Zn7Ni11AlCmO32 (space group Cm) by r²SCAN+U (remark: the magnetic order is undecided) → site magnetic moment (max.) 6.05 μ_B, magnetization 0.16 T, energy of the lowest non-ferromagnetic order relative to the ferromagnetic state 0.0 meV per magnetic atom
Rb5Gd2Sc3O10 (rubidium gadolinium scandium oxide) (space group Cmcm, #63) by r²SCAN+rVV10 → site magnetic moment (max.) 6.85 μ_B, magnetization 0.00 T, energy of the lowest non-ferromagnetic order relative to the ferromagnetic state -1 meV per magnetic atom
BiMn3(IO3)(SeO3)7 (space group P1) by HSE06 (remark: the magnetic order is undecided) → site magnetic moment (max.) 2.61 μ_B, magnetization 0.06 T
Al24SnGe4TcO48 (space group C2/m, #12) by r2SCAN (remark: the magnetic order is undecided) → site magnetic moment (max.) 1.68 μ_B, magnetization 0.04 T, energy of the lowest non-ferromagnetic order relative to the ferromagnetic state 0.0 meV per magnetic atom
PaCo3 intermetallic (space group P6_3/mmc, #194) by r2SCAN → site magnetic moment (max.) 0.94 μ_B, magnetization 0.36 T, magnitude of the spin polarisation P at the Fermi energy 61 %
Ba5Bi3 intermetallic (space group P6_3/mcm, #193) by r²SCAN+rVV10 (remark: the magnetic order is undecided) → site magnetic moment (max.) 0.06 μ_B, magnetization 0.03 T
Ac8Rh3Pd21 (space group P4/mmm) by r2SCAN (remark: the magnetic order is undecided) → site magnetic moment (max.) 0.50 μ_B, magnetization 0.03 T, magnitude of the spin polarisation P at the Fermi energy 40 %, energy of the lowest non-ferromagnetic order relative to the ferromagnetic state 0.0 meV per magnetic atom
Na5La5V6O26 (sodium lanthanum vanadium oxide) (space group Pm, #6) by r²SCAN+U → site magnetic moment (max.) 0.88 μ_B, magnetization 0.00 T, energy of the lowest non-ferromagnetic order relative to the ferromagnetic state -28 meV per magnetic atom
MnCo6B3 (space group P63mc) by r2SCAN → site magnetic moment (max.) 2.92 μ_B, magnetization 1.41 T, magnitude of the spin polarisation P at the Fermi energy 39 %, energy of the lowest non-ferromagnetic order relative to the ferromagnetic state 61 meV per magnetic atom
Th7Co4Si9 (space group P-6) by r2SCAN → site magnetic moment (max.) 1.17 μ_B, magnetization 0.00 T, magnitude of the spin polarisation P at the Fermi energy 0.00 %, energy of the lowest non-ferromagnetic order relative to the ferromagnetic state -13 meV per magnetic atom
Ba24Zr3RuO31S (space group Cm) by r2SCAN (remark: the magnetic order is undecided) → site magnetic moment (max.) 1.18 μ_B, magnetization 0.02 T, energy of the lowest non-ferromagnetic order relative to the ferromagnetic state -0.1 meV per magnetic atom
Cd4Ti8N7 (cadmium titanium nitride) (space group P4mm, #99) by r2SCAN (remark: the magnetic order is undecided) → site magnetic moment (max.) 0.18 μ_B, magnetization 0.02 T, magnitude of the spin polarisation P at the Fermi energy 5 %, energy of the lowest non-ferromagnetic order relative to the ferromagnetic state 0.0 meV per magnetic atom